Simulation summary

Compound  Symmetry  Functional  Formation energy [eV/atom]
CoGa$_2$IO$_8$  Cmmm  r²SCAN  -1.19